Simulation summary

We ran r2SCAN on α-quartz-type boron arsenate and found that its magnetic moment is 0.0 μB per atom.
When Th2Co2Tl in No. 59 is calculated with r²SCAN+rVV10, the magnetic moment is 0.0 μB per atom.
When Ru2PtSiP in No. 156 is calculated with r2SCAN, the magnetic moment is 0.0 μB per atom.
We ran r2SCAN on NaIr2B2 in No. 139 and found that its magnetic moment is 0.0 μB per atom.
We ran optB86b-vdW on ZrBr in R-3m and found that its magnetic moment is 0.0 μB per atom.
When LuBiO2Cl2 in No. 99 is calculated with r2SCAN, the magnetic moment is 0.0 μB per atom.
We ran r2SCAN on SrBe2Si2O7 in No. 31 and found that its magnetic moment is 0.0 μB per atom.
When Ag3PSe4 in Pmn21 is calculated with r2SCAN, the magnetic moment is 0.0 μB per atom.
We ran r2SCAN on CsRbNiF6 in No. 216 and found that its magnetic moment is 0.0 μB per atom.
When Mg2Zn5Ge4TeO18 in No. 143 is calculated with r2SCAN, the magnetic moment is 0.0 μB per atom.
When ScPdAu2 in No. 123 is calculated with PBEsol, the magnetic moment is 0.0 μB per atom.
We ran r²SCAN+rVV10 on SnTeO5 in No. 14 and found that its magnetic moment is 0.0 μB per atom.
We ran r2SCAN on Sc2NF3 in No. 224 and found that its magnetic moment is 0.0 μB per atom.
We ran PBE0 on potassium aluminium molybdate in No. 164 and found that its magnetic moment is 0.0 μB per atom.
We ran r²SCAN+rVV10 on ThNH in R-3m and found that its magnetic moment is 0.0 μB per atom.
When NaVN2 in No. 122 is calculated with r2SCAN, the magnetic moment is 0.0 μB per atom.